First-principles data

Within PBEsol, Pt substituting for Hg in Cu2HgSiS4 (Pmn21) (1 in 4) is found to have a substitution energy of 1.09 eV.

Within PBEsol, a Mn dopant on a Si site in stannite Cu2HgSiTe4 (I-42m, no. 121) (site fraction 1/4) is found to have a substitution energy of 0.49 eV.